Calculated properties

Q: What does GGA-PBEsol give for PtNiCr2N [P4/mmm, #123] (remark: doubtful: the cell and its end members may not have kept one structure)?
A: The mixing enthalpy with respect to Pm-3m Ni3PtN and Pm-3m Cr3PtN is 10.20 meV per atom.

Task: estimate the r²SCAN result for Pt2NiCr5N2 [I4/mmm, #139] (remark: doubtful: the cell and its end members may not have kept one structure).
Answer: mixing enthalpy with respect to Pm-3m Ni3PtN and Pm-3m Cr3PtN -133.1 meV per atom